Simulation summary

According to r2SCAN+rVV10, lone yttrium adatom on suspended monolayer graphene with a subnanometre one-ring pore (six C atoms removed) whose 6 edge atoms are each capped by one fluorine atom (activated state for permeation through the membrane) (remark: the spin state depends on the k-mesh) has a Hirshfeld magnetic moment of Y of 0.38 μB and a total magnetization of 1 μB.